DFT results

Within HSE06, GaGeTe (space group P63mc) is found to have a theoretical energy gap of 0.88 eV. ScHfTaO6 (space group P4_2nm) was studied in HSE06, where its net spin moment equals 0.00 μ_B/atom. Within r2SCAN, a (110)-oriented surface of La3Al2B3O12 (space group Ia-3d) (remark: perhaps lowered by a distortion) is found to have a surface energy σ of 0.48 J/m². Within r2SCAN, CsSi27Sb3 (space group Pmma) is found to have an elongation of the Wulff shape of 1.05, a flatness of the minimum-surface-energy crystal shape of 6.46, an area fraction of the dominant facet family in the Wulff shape of 78 %, an average surface energy of the equilibrium crystal shape of 0.41 J/m², a ΔEf (5 nm particle) of 0.107 eV/atom and a Wadell sphericity of the Wulff polyhedron of 0.54. Sc3Hg2N2 (space group R-3m) was studied in r2SCAN+rVV10, where its bulk modulus B equals 123 GPa. Within HSE06, TiSi4O10 (space group I-4) is found to have a theoretical direct band gap of 6.40 eV, a crystal density of 2.08 g/cm^3 and an energy above the convex hull of competing phases of 18 meV/atom. H_i in ZrOsP (space group P-62m) was studied in r2SCAN, where its binding energy of a single interstitial H atom equals -0.23 eV, its volume change on inserting one H atom equals 5.2 Å3 and its change in total magnetic moment of the cell on adding one H atom equals 0.00 Bohr magnetons. Within r2SCAN+rVV10, (COS)3(CO2)14 (space group P1) is found to have a theoretical energy gap of 5.21 eV. Ba2Sc8Co3Ir5 (space group I4/mmm) was studied in r2SCAN, where its net spin moment equals 0.00 μ_B/atom. Within r2SCAN, WMnIr2 (space group P4/mmm) is found to have a maximum local moment m_max of 3.73 Bohr magnetons, a saturation magnetization of 0.00 T, an absolute value of the spin polarization at EF of 0.00 % and a magnetic energy difference ΔE = E_other − EFM (lowest-energy other order) of -214.3 meV per magnetic atom. BaTaReO3(PO4)2 (space group R3) was studied in r2SCAN, where its formation energy equals -2.59 eV/atom. Within r2SCAN, Hf2ZrCN2 (space group C2/c) is found to have a theoretical energy gap of 0.00 eV. A (001)-oriented surface of Pt3AlGeSi (space group P2_1/c) was studied in r2SCAN, where its surface energy σ equals 1.58 J/m². Within r2SCAN, Ca3Ga2Sn3O12 (space group I4_1/acd) is found to have a bulk modulus B of 127 GPa. Within r2SCAN, SrPtO3 (space group Cmcm) is found to have an elongation of the Wulff shape of 1.08, a flatness of the minimum-surface-energy crystal shape of 1.05, an area fraction of the dominant facet family in the Wulff shape of 45 %, an average surface energy of the equilibrium crystal shape of 1.38 J/m², a ΔEf (5 nm particle) of -1.583 eV/atom and a Wadell sphericity of the Wulff polyhedron of 0.93. Within r2SCAN+rVV10, PbAu7TcSb7F48 (space group P-1) is found to have a V/N of 14.7 Å³ per atom. Within r2SCAN, TiSn4O6 (space group P-42_1c) (remark: with most of the surface rearranged) is found to have an average surface energy of the equilibrium crystal shape of 0.43 J/m², an area fraction of the dominant facet family in the Wulff shape of 62 %, a flatness of the minimum-surface-energy crystal shape of 1, an elongation of the Wulff shape of 1.49 and a ΔEf (5 nm particle) of -1.812 eV/atom. Within r2SCAN+U, NaCrV4O12 (space group C2/c) (remark: the magnetic order is undecided) is found to have a maximum local moment m_max of 2.36 Bohr magnetons, a saturation magnetization of 0.17 T and a magnetic energy difference ΔE = E_other − EFM (lowest-energy other order) of 0.0 meV per magnetic atom. Sn2TeSe (space group P21/c) was studied in HSE06, where its theoretical direct band gap equals 1.07 eV. Within r2SCAN+rVV10, a (010)-oriented surface of TaNi5PoSe (space group Cmmm) (non-spin-polarized) is found to have a surface energy σ of 0.28 J/m². Within HSE06, K6Si2H5S4F (space group C2) is found to have a theoretical direct band gap of 4.94 eV, a crystal density of 1.78 g/cm^3 and an energy above the convex hull of competing phases of 22 meV/atom. Within r2SCAN+rVV10, a (331)-oriented surface of gamma-CuBr (space group F-43m) (remark: may be polar) is found to have a surface energy σ of 0.25 J/m². Cs13Pd5C12 (space group R-3) was studied in r2SCAN (remark: the magnetic order is undecided), where its net spin moment equals 0.03 μ_B/atom. Na3Al2V3O12 (space group Ia-3d) was studied in PBEsol, where its crystal density equals 3.49 g/cm^3 and its energy above the convex hull of competing phases equals -14 meV/atom. Ca11Al14O32 (space group C2) was studied in a fit to the RPA's screening (on r2SCAN's bands), where its inverse screening length μ equals 1.31 Å⁻¹. B2O3 (space group Ia-3) was studied in HSE06, where its theoretical direct band gap equals 7.46 eV. Mg10Ga2O13 (space group P-1) (non-spin-polarized) was studied in r2SCAN, where its theoretical energy gap equals 4.95 eV. Within HSE06, as a correction to r2SCAN+rVV10, a (01-12)-oriented surface of ordered Cs0.5RbK0.5TeO3 (space group P-3) (against: Si) is found to have a HSE06 depth of the valence band maximum below the vacuum level of 4.91 eV and an EA (HSE06) of 0.07 eV. Within r2SCAN, Pd2AuIn (space group I4/mmm) is found to have a V/N of 16.7 Å³ per atom. A (001)-oriented surface of LiMgCd2ZnInS6 (space group P2/m) was studied in r2SCAN+rVV10, where its semilocal ionization energy equals 6.91 eV and its electron affinity at the semilocal level equals 4.88 eV. A (110)-oriented surface of B4As3P (space group I-42m) was studied in r2SCAN, where its surface energy σ equals 1.70 J/m². Ir7CuGe8 (space group Pm) was studied in r2SCAN, where its net spin moment equals 0.00 μ_B/atom.